DFT results

At the DFT-PBEsol level, VCuZn2 (P4/mmm, tetragonal) (remark: not the ground state) shows a formation energy of 0.06 eV per atom.
According to mBEEF, Mg4Bi2O (I4/mmm, tetragonal) has a formation energy of -0.92 eV per atom.
At the DFT-PBEsol level, In3Ga2PSb4 (Imm2) shows a formation energy of -0.08 eV per atom.
At the PBEsol+D3(BJ) level, BaSrSbBr (R3m, rhombohedral) shows a formation energy of -1.62 eV per atom.
According to DFT (r2SCAN), Ba2OHI (P-1, triclinic) (P-1 order with 57% unlike pairs) has a formation energy of -2.07 eV per atom.
At the DFT (LDA) level, K3Tl3H4F2 (C2, monoclinic) (remark: doubtful: it includes the strain energy of another functional's geometry) shows a formation energy of -0.75 eV per atom.
According to DFT (r2SCAN), Mg4ZnS5 (R3m) has a formation energy of -1.51 eV per atom.
At the N12 level, PtAg3Au3In5 (P3m1, trigonal) shows a formation energy of 0.00 eV per atom.